Relaxed structures from a DFT study of the aqueous cleavage of the Si-O bond of Si(CH2SiH3)(OH)2-OSiH3 (a cluster model of a low-k film or a silane's monolayer) by water (helped by H3PO4); 3 further explicit waters

They can include metastable forms and fragments. Learned potentials proposed many of the starting structures.

The reactants' complex (1 C, 21 H, 11 O, 1 P and 3 Si atoms, singlet), relaxed in B3LYP-D4 in a continuum of water:
37
pbc="F F F"
O 0.684 -1.684 0.2
Si 0.575 -0.911 -1.255
O 0.32 0.697 -0.979
C 2.157 -1.163 -2.159
Si 3.657 -0.197 -1.575
O -0.709 -1.466 -2.096
Si -1.965 -2.52 -2.234
O -1.935 3.603 1.166
O -0.849 -0.265 1.992
P -0.068 0.971 2.577
O -0.937 1.985 3.226
O 0.795 1.585 1.412
O 0.96 0.351 3.586
O -2.05 1.865 -0.91
O 2.536 -1.307 2.326
O -3.058 0.023 0.791
H 0.048 -1.376 0.885
H -0.589 1.105 -1.074
H 2.404 -2.239 -2.126
H 1.99 -0.907 -3.221
H 3.946 -0.464 -0.143
H 4.854 -0.581 -2.367
H 3.44 1.263 -1.741
H -2.791 -2.488 -1.001
H -2.786 -2.104 -3.393
H -1.454 -3.895 -2.444
H -1.632 3.081 1.946
H -2.816 3.928 1.407
H -1.764 -0.115 1.524
H 1.617 -0.291 3.146
H 0.642 1.239 0.476
H -2.013 2.572 -0.209
H -2.472 2.263 -1.686
H 3.352 -0.873 2.03
H 2.037 -1.492 1.499
H -3.297 -0.823 0.381
H -2.829 0.632 0.045

The products' complex (1 C, 21 H, 11 O, 1 P and 3 Si atoms, singlet), relaxed in B3LYP-D4 in a continuum of water:
37
pbc="F F F"
O -0.639 0.653 1.72
Si -0.646 1.524 0.312
O 0.549 1.015 -0.676
C -0.482 3.339 0.594
Si -0.254 4.431 -0.915
O 1.832 0.377 2.755
Si 3.093 1.383 2.375
O -2.083 1.139 -0.419
O 0.738 -3.922 0.564
P 0.82 -2.358 0.803
O -0.651 -2.023 1.336
O 1.859 -2.093 1.85
O 1.036 -1.628 -0.518
O -2.398 -0.626 -2.469
O -0.457 -2.273 -2.425
O -1.051 -4.624 -1.358
H 0.22 0.649 2.221
H 0.778 0.049 -0.655
H 0.376 3.511 1.269
H -1.382 3.683 1.134
H 1.036 4.137 -1.591
H -1.351 4.219 -1.895
H -0.256 5.864 -0.524
H 3.541 1.163 0.977
H 2.591 2.766 2.534
H 4.244 1.161 3.287
H -2.918 1.346 0.029
H -2.29 0.034 -1.739
H 0.088 -4.215 -0.13
H -0.778 -1.053 1.518
H 1.891 -0.582 2.456
H -2.401 -0.106 -3.289
H -1.252 -1.613 -2.451
H 0.183 -1.973 -1.65
H -0.793 -3.171 -2.135
H -1.952 -4.762 -1.021
H -0.841 -5.42 -1.874

An intermediate (1 C, 21 H, 11 O, 1 P and 3 Si atoms, singlet), relaxed in B3LYP-D4 in a continuum of water:
37
pbc="F F F"
O 0.038 0.992 0.223
Si -1.213 -0.175 0.135
O -0.949 -1.839 0.337
C -2.967 0.4 -0.179
Si -3.204 2.255 -0.187
O -0.737 -0.365 -1.616
Si -1.016 0.446 -3.019
O -1.328 -0.007 1.935
O 1.581 -1.514 -1.688
P 2.702 -0.617 -1.057
O 3.938 -0.685 -2.036
O 2.196 0.863 -1.105
O 3.141 -1.071 0.291
O 2.739 0.751 2.357
O 0.711 -0.612 3.241
O 1.295 -2.608 1.736
H 0.181 1.372 1.103
H -0.909 -2.319 -0.504
H -3.615 0.007 0.623
H -3.355 0.002 -1.13
H -2.753 2.861 1.093
H -2.434 2.894 -1.286
H -4.635 2.612 -0.379
H -0.321 -0.285 -4.107
H -0.488 1.833 -2.966
H -2.466 0.508 -3.327
H -2.074 -0.483 2.328
H -0.175 -0.319 2.723
H 0.642 -1.107 -1.69
H 3.752 -0.474 -2.969
H 1.322 1.002 -0.575
H 2.527 1.608 1.956
H 2.95 0.157 1.598
H 1.452 0.028 2.966
H 0.978 -1.484 2.767
H 0.483 -2.453 1.196
H 2.008 -2.174 1.214

An intermediate (1 C, 21 H, 11 O, 1 P and 3 Si atoms, singlet), relaxed in B3LYP-D4 in a continuum of water:
37
pbc="F F F"
O 2.8 -0.569 -0.347
Si 1.229 -0.043 -0.307
O 1.592 1.255 -1.64
C 0.68 1.263 0.89
Si 2.01 1.805 2.093
O 0.98 -1.416 0.994
Si 2.064 -2.64 1.444
O -2.963 0.435 1.068
O -1.794 0.577 -2.543
P -1.8 2.112 -2.109
O -2.729 2.78 -3.232
O -0.391 2.661 -2.217
O -2.508 2.31 -0.805
O -1.437 -1.643 1.702
O -1.095 -3.065 -0.671
O 0.132 -0.758 -1.325
H 3.438 -0.106 -0.908
H 1.951 0.912 -2.477
H -0.164 0.881 1.486
H 0.326 2.161 0.361
H 3.177 2.378 1.374
H 1.483 2.846 3.015
H 2.489 0.665 2.915
H 2.463 -3.42 0.257
H 3.227 -2.052 2.132
H 1.283 -3.483 2.376
H -1.61 -1.84 2.635
H -3.873 0.152 0.896
H -1.059 0.047 -2.112
H -2.757 1.094 0.352
H 0.774 1.865 -1.9
H -1.993 -0.843 1.466
H 0.009 -1.488 1.354
H -1.879 -3.214 -1.222
H -1.44 -2.779 0.2
H -2.333 2.791 -4.12
H -0.283 -1.629 -1.076

The products' complex (1 C, 21 H, 11 O, 1 P and 3 Si atoms, singlet), relaxed in B3LYP-D4 in a continuum of water:
37
pbc="F F F"
O -0.21 -1.272 2.412
Si 0.811 -0.052 2.014
O 2.142 -0.561 1.209
C 1.352 0.808 3.554
Si 0.005 1.46 4.682
O 1.73 -2.119 -0.969
Si 2.892 -2.397 -2.121
O 0.007 0.992 0.989
O -2.126 0.78 -1.996
P -0.715 0.145 -2.277
O -0.629 -1.288 -1.855
O -0.481 0.299 -3.804
O 0.372 1.048 -1.586
O -2.657 0.605 0.567
O -1.931 -2 0.445
O -0.529 2.645 -4.851
H -0.821 -1.629 1.719
H 2.018 -1.129 0.407
H 1.995 1.657 3.26
H 1.986 0.12 4.141
H 0.589 2.267 5.785
H -0.945 2.326 3.935
H -0.768 0.346 5.288
H 2.527 -3.557 -2.972
H 3.074 -1.206 -2.989
H 4.143 -2.683 -1.385
H -1.304 3.152 -4.557
H -0.981 0.981 0.996
H -2.411 0.769 -1.026
H 0.828 -1.837 -1.292
H -0.5 1.245 -4.194
H -3.467 0.936 0.984
H -2.651 -0.378 0.668
H -2.395 -2.849 0.395
H -1.493 -1.861 -0.429
H 0.235 3.178 -4.577
H 0.31 1.059 -0.574
